DFT results

Within DFT-r2SCAN, Cs2KYAs2 (space group Ibam) is found to have an E_g (r2SCAN, no SOC) of 1.70 eV.
BaBi2F12 (space group P-1) was studied in r2SCAN+rVV10, where its linear pressure coefficient of E_g equals -45.9 meV/GPa, its calculated change in band gap per unit volumetric strain equals 1.33 eV, its calculated hydrostatic deformation potential of the lowest direct gap (dE/d ln V) equals 1.28 eV and its bulk modulus under hydrostatic loading equals 29.1 GPa.
Within DFT-r2SCAN, ScMn4Al8 (space group I4/mmm) is found to have a free-carrier plasma frequency of 2.66 eV, an rms Fermi velocity ⟨v_F²⟩^(1/2) of 3.77 ×10⁵ m/s, a ρλ of 27.6 ×10⁻¹⁶ Ω m², a minimum plasma frequency of 2.29 eV, a largest intraband plasma frequency of 3.27 eV and a ρ × λ (best axis) of 17.9 ×10⁻¹⁶ Ω m².
Within DFT-r2SCAN, CaCuAs2 (space group Cmcm) is found to have a number of 3d electrons per copper atom in filled states of 9.7, a Cu 3d-band center vs. E_F (occupied states) of -3.48 eV, a number of 4s electrons per arsenic atom in filled states of 1.8, an As 4s-band center vs. E_F (occupied states) of -11.15 eV, a number of 4p electrons per arsenic atom in filled states of 4.0 and an As 4p-band center vs. E_F (occupied states) of -3.46 eV.
Within DFT-r2SCAN, PtZn6Ga12 (space group R-3) is found to have a perceptual lightness L* of 90, an a* of 0.00, a CIELAB b* (+ yellow, − blue) of 0.00 and a C* value in CIELAB color space of 0.00.
Within r2SCAN+rVV10 shifted to the HSE06 gap, Cs4PbGe3Cl12 (space group Im-3m) is found to have a static index of refraction (electronic only) of 2.21, an optical dielectric constant of 4.89, a n at 589 nm of 2.47, a direct optical absorption onset E_onset at 1 μm⁻¹ of 1.63 eV, a calculated excess of the optical onset over the energy gap of 0.02 eV and a direct optical absorption onset E_onset at 10 μm⁻¹ of 2.57 eV.
P2O3F4 (space group Pcca) was studied in r2SCAN+rVV10, where its m_e* equals 0.62 mₑ.
TiNb4Tc5 (space group P4/mmm) was studied in DFT-r2SCAN, where its 400–700 nm absorption cross section per volume of a sphere in water in the small-particle limit equals 7.6 μm²/μm³ and its 700–1350 nm absorption cross section per volume of a sphere in water in the small-particle limit equals 2.9 μm²/μm³.